Li2Ba3HfSi3 [Pmmn] by r²SCAN+rVV10 -> formation energy per atom -0.5 eV atom⁻¹
Pb2MnO6 [P312] by r²SCAN+U -> formation energy per atom -1.2 eV atom⁻¹
HgAl2Te4 [I-4] by HSE06+D3 -> formation energy per atom -0.4 eV atom⁻¹
KBrO3 [P213] by DFT-r2SCAN -> formation energy per atom -0.7 eV atom⁻¹ [measured: KBrO3 (R3m): formation enthalpy -360.2 kJ/mol (298 K)]
NaBiO3 [C2/m] by r²SCAN+rVV10 -> formation energy per atom -1.3 eV atom⁻¹
ThNi [Pnma] by DFT-r2SCAN -> formation energy per atom -0.4 eV atom⁻¹
Zr3Mn3SiAs2 [P-62m] by DFT-r2SCAN -> formation energy per atom -0.9 eV atom⁻¹
LiMg2AlO4 [Cmmm] by DFT-r2SCAN -> formation energy per atom -3.0 eV atom⁻¹
WC-type RuB by DFT-r2SCAN -> formation energy per atom -0.4 eV atom⁻¹
ordered Cs0.5Li1.5Pt3 [P-62m] by DFT-PBE -> formation energy per atom -0.5 eV atom⁻¹
CaAl2O(BO3)2 [R-3c] by DFT-r2SCAN -> formation energy per atom -3.1 eV atom⁻¹
PrRh3Ge7 [R-3c] by DFT-r2SCAN -> formation energy per atom -0.5 eV atom⁻¹
Ir4GaAl3 [I4/mmm] by DFT-r2SCAN -> formation energy per atom -0.9 eV atom⁻¹
BaCa2Au3 [Cmcm] by DFT-PBE -> formation energy per atom -0.8 eV atom⁻¹
Be2PoTe [P3m1] by r²SCAN+rVV10 -> formation energy per atom -0.3 eV atom⁻¹
BaPt [P63/mmc] by r²SCAN+rVV10 -> formation energy per atom -0.9 eV atom⁻¹
LiCo2Si2 [I4/mmm] by DFT-r2SCAN -> formation energy per atom -0.3 eV atom⁻¹
CuBeBr3 [C222] by r²SCAN+rVV10 -> formation energy per atom -0.8 eV atom⁻¹
Ni5Al [P2/m] by DFT-r2SCAN -> formation energy per atom -0.2 eV atom⁻¹
HfPdGe [Pnma] by DFT-r2SCAN -> formation energy per atom -0.9 eV atom⁻¹
RaAl4 [I4/mmm] by DFT-r2SCAN -> formation energy per atom -0.2 eV atom⁻¹
DyCuSi3 [I4mm] by DFT-r2SCAN -> formation energy per atom -0.3 eV atom⁻¹
Ni2Al2Si [P3m1] by DFT-r2SCAN -> formation energy per atom -0.6 eV atom⁻¹
TaMnSb [F-43m] by DFT-r2SCAN -> formation energy per atom 0.0 eV atom⁻¹